Simulation summary

- Cl8TaY (P2, monoclinic): LDA electron effective mass m* 2.29 m_0
- AlGa3In2N6 (Cm, monoclinic): PBEsol electron effective mass m* 0.14 m_0
- Al4AsPSb2 (P-42m, tetragonal): PBE electron effective mass m* 0.14 m_0
- MgO4PbSn2 (I4mm, tetragonal): PBE+D3(BJ) electron effective mass m* 0.36 m_0
- K5NaSb2 (P3m1): LDA electron effective mass m* 0.11 m_0
- Sr2HfZrO6 (I4/m): PBEsol electron effective mass m* 0.66 m_0
- Ba4S3Se (Pm-3m, cubic): PBE electron effective mass m* 0.44 m_0
- Br2Cd3Cl2F2 (Fmmm, orthorhombic): PBE electron effective mass m* 0.30 m_0
- S3SeW2 (Pmn21, orthorhombic), ultrathin sheet, 2-layer slab: rev-vdW-DF2 (remark: doubtful) electron effective mass m* 0.52 m_0
- InGaS2 (R3m), sheet, 1 layer: PBE+D3(BJ) electron effective mass m* 0.22 m_0
- KO3RbSn2 (R-3m, rhombohedral): PBEsol electron effective mass m* 0.26 m_0
- BaCd4P4Sr (C2/m, monoclinic): PBEsol+D3 (remark: doubtful) electron effective mass m* 0.10 m_0
- Cd2ClI3 (R-3m, rhombohedral): PBE+D3(BJ) electron effective mass m* 0.45 m_0
- Mg2O6SiSn (R3, rhombohedral): PBE electron effective mass m* 0.35 m_0
- Na2NbO6Ta (R3, rhombohedral): r2SCAN electron effective mass m* 0.74 m_0
- Li4Cd2SiGeO8 (C2): revTPSS electron effective mass m* 0.43 m_0